Calculations on alpha-V₂O₅(100) surface (d_slab = 3.5 Å) with DFT-r2SCAN yield an E_vac − E_CBM of 5.21 eV. When V2O5 (Pmmn) is measured, the electron affinity is 6.46 eV.

Calculations on orthorhombic Ca₂ZnO₃(100) surface [Cmc2₁, #36] (d_slab = 11.2 Å) with DFT-PBEsol yield an E_vac − E_CBM of 1.31 eV.

With rVV10, we obtain for a nanosheet of monoclinic Bi₂Sb₄SeTe₈ [Cm, #8] (1L) (remark: doubtful) an E_vac − E_CBM of 4.56 eV.

Calculations on rhombohedral Sr₂AuN(112̄0) surface [R3̄m, #166] (d_slab = 7.6 Å) with DFT-PBEsol yield an E_vac − E_CBM of 2.34 eV.

With v2-sregTM, we obtain for a (001) film of Y2O3 (about 13 Å thick) an E_vac − E_CBM of 1.59 eV.

Calculations on monoclinic Ga₃PAs₂(010) surface [Cc, #9] (d_slab = 11.8 Å) with DFT-r2SCAN yield an E_vac − E_CBM of 4.04 eV.

Calculations on orthorhombic Na₄TlI₅(100) surface [Immm, #71] (d_slab = 9.1 Å) with r²SCAN+rVV10 yield an E_vac − E_CBM of 1.95 eV.

With DFT-HSE06, we obtain for the (010) surface of GaAlAsSb [Pmm2] (6.3 Å film) an E_vac − E_CBM of 4.68 eV.